According to r2SCAN+rVV10, Al2O2BrCl (Pmm2, No. 25) has a Young modulus of 90 GPa.